{"formula": "SrHf2Pt2", "sg": "I4/mmm", "xc": "DFT (PBEsol)", "remark": "without LO-TO splitting", "top optical phonon [cm-1]": 172}
{"formula": "calcium ferrite-type strontium indate", "case": "(001) plane strained biaxially by +1.6%, remaining dimensions unchanged", "xc": "DFT (r2SCAN)", "remark": "without LO-TO splitting", "top optical phonon [cm-1]": 587}
{"formula": "CdN6", "sg": "C2, no. 5", "case": "under 15 GPa", "xc": "DFT (r2SCAN)", "remark": "without LO-TO splitting", "top optical phonon [cm-1]": 2260}
{"formula": "BaSrS2O8", "sg": "R-3, no. 148", "xc": "DFT (r2SCAN)", "remark": "without LO-TO splitting", "top optical phonon [cm-1]": 1168}